Simulation summary

Sn at the Σ5 (001) twist grain boundary in fcc Ir, one solute atom per 0.74 nm² by GGA-PBEsol (remark: the same calculation in r2SCAN missed its lab check) -> E_seg at the most favorable segregation site, relative to a substitutional site in bulk Ir (negative if bound) -0.93 eV
Co at the Ir(111)/TiN(001) coincidence interface, solute on the most open Ir site, one per 1.02 nm², 16:11 cell match, 4.3° rotation, TiN strain 3.6% and 0.3% by r²SCAN (remark: not checked against measurements; an idealized interface, with no sites tried inside the TiN) -> energy of the segregated solute minus that of the solute on a substitutional site in bulk Ir 0.02 eV